DFT results

TiSiC2 (space group P3m1), (11-20) surface, 6.4 Å film by PBE → IP 4.29 eV
hcp In (space group P6_3/mmc, #194), substitutional Sn impurity, 1 of 36 replaced by PBE → density of states within about 0.4 eV of the Fermi energy 0.473 states/eV per atom
MgSb2O6 (space group P42/mnm), neutral Mg vacancy, 36-atom cell by LAK (remark: doubtful: the moment doesn't fit the electron count, so bands are partly filled on this k-mesh) → net spin magnetization integrated over the cell 1.387 μB, highest spin magnetic moment among all atomic sites 0.445 μB
orthorhombic NiAg2Al5 (space group Pmm2, #25) by EAM (force field) (remark: doubtful: it relaxed to a cell whose proportions differ from the given one's by over 8%; without LO-TO splitting) → top zone-centre optical mode 281 cm-1
monoclinic MgZn2Al2Si3N8 (space group Pm, #6) by LDA → hole conductivity effective mass (directional harmonic mean) 0.990 mₑ, Zn3Al2Si3N8–Mg3Al2Si3N8 mixing energy (Pm endmembers as reference) 1.168 meV per atom
Be8SbTe7 (space group Fmm2), close pair by PBE (remark: doubtful: it includes the strain energy of another functional's geometry) → energy change ΔE on forming the pair from isolated defects -0.063 eV
layered perovskite Sr2VO4(001) surface, thickness t = 12.8 Å by PBE → density of states within about 0.2 eV of the Fermi energy 0.372 states/eV per atom, spin polarization near EF 84.29 %, highest spin magnetic moment among all atomic sites 0.587 μB
rhombohedral InGaO3(0001) surface (space group R-3, #148), thickness t = 9.3 Å by HSE06@PBE → E_vac − E_CBM 3.94 eV
H4MgMnO4, 2D sheet by LDA+U (remark: not the ground state) → total magnetic moment per atom 0.50 Bohr magnetons per atom
cubic ScAg2Al (space group Fm-3m, #225) by PBEsol → density of states within about 0.2 eV of the Fermi energy 0.385 states/eV per atom, mean Fermi velocity ⟨vF⟩ 5.990 10⁵ m/s
WGeSi (space group I4mm) by PBEsol → lattice parameter along the a axis 3.252 angstrom, unit cell dimension c 8.003 angstrom, density 11.16 g/cm³, mean NN distance 2.627 angstrom, shortest interatomic distance d_min 2.626 angstrom
rhombohedral ZnSiCl6 (space group R-3, #148), neutral missing Zn atom, 32-site supercell by PBE → calculated max. energy gap near EF 2.450 eV, calculated highest occupied to lowest unoccupied eigenvalue gap 0.000 eV